Simulation summary

r²SCAN gives the Ga_Sn defect in tetragonal SrMgAlSn2 (I-4m2, no. 119) (1 in 10) a DOS within ~0.4 eV of EF of 0.371 states/eV per atom. PBEsol predicts that a film, in (100) orientation, of Mg6AuGa (about 7 Å thick ({110} on the underlying tetragonal axes)) has a unit-cell parameter a of 4.905 Å, a lattice parameter b of 13.22 Å, a mean nearest-neighbour (NN) spacing of 2.884 Å and a geometric thickness (center to center of the outermost atoms) of 5.430 Å. r²SCAN predicts that the neutral C_Si defect (site 1 of 3) in tetragonal Si6C5Ge (P-4m2, no. 115) (48-atom cell) (remark: doubtful: the cells may differ in a second way, such as a distortion that only some of them made, so their differences needn't come from the stated change) has a DOS within ~0.4 eV of EF of 0.086 states/eV per atom. r²SCAN predicts that the neutral C_i defect in tetragonal ZrPd2 (I4/mmm, no. 139) (27-atom cell, Zr-rich) has a defect formation enthalpy ΔHf of 1.14 eV. vdW-DF-cx predicts that the (100) surface of NaAuSe2 (P21/c) (13.6 Å film) has a CBM depth below vacuum of 4.38 eV. HSE06 gives the Sr_In defect in rhombohedral In2O3 (1 in 16) (remark: doubtful: it includes the strain energy of another functional's geometry) a ΔE_sub of 0.69 eV. PET-OMat-S (machine-learned potential) predicts that Ge substituting for Co in VCo3 (Pm-3m) (1 in 24) has a ΔE_sub of -0.23 eV. r²SCAN gives the Co_V defect in scheelite-type YVO4 (I41/a, no. 88) (1 in 4) a total spin magnetic moment of the cell of 4 Bohr magnetons and a largest single-site spin moment (m_max) of 2.405 Bohr magnetons. HISS gives a neutral N interstitial in Hf5CrN6 (P2/m) (24-atom cell) (remark: doubtful: the result may have an error that comes from the set-up or the analysis) a largest single-site spin moment (m_max) of 2.277 Bohr magnetons. r²SCAN gives the Hf_Nb defect (site 1 of 3) in trigonal Ta5Nb3C2N2 (P3m1, no. 156) (1 in 12) a unit-cell parameter a of 3.115 Å, a lattice parameter c of 19.62 Å, an average bond length at the dopant site (3 nearest neighbors) of 2.246 Å and a relative change in volume per atom of 0.383 %. HSE06 predicts that the Al_Fe defect (site 1 of 2) in alpha-FeMoO4 (1 in 4) (remark: doubtful: the cell isn't fully relaxed) has a DOS within ~0.4 eV of EF of 0.010 states/eV per atom, a total spin magnetic moment of the cell of 11 Bohr magnetons and a largest single-site spin moment (m_max) of 3.553 Bohr magnetons. r²SCAN predicts that orthorhombic Lu2TlF7 (Cmmm, no. 65) has a theoretical Eg^dir of 5.766 eV. r²SCAN predicts that a neutral Pt vacancy (next to 5 Pd and 7 Pt) in Pt4Pd3 (Immm) (35-atom cell, Pd-rich) has a defect formation enthalpy ΔHf of 0.97 eV. r²SCAN gives the neutral S_Se defect in rhombohedral Ge4S2SeTe (R3m, no. 160) (32-atom cell, from the pure elements) a defect formation enthalpy ΔHf of -0.01 eV. r²SCAN gives monoclinic GeSi5 (Cc, no. 9) a unit-cell parameter a of 6.703 Å, a lattice parameter b of 11.63 Å and a lattice parameter c of 6.705 Å. r²SCAN predicts that tetragonal ZrMoO4 (I41/amd, no. 141) has a unit-cell parameter a of 5.011 Å and a lattice parameter c of 10.02 Å.